Simulation summary

## Bi7O12Sb (space group No. 1)
r2SCAN+D3(BJ) results
remark: doubtful: it includes the strain energy of another functional's geometry
mixing enthalpy with respect to Pccn Bi2O3 and Pccn Sb2O3: -2.7 meV per atom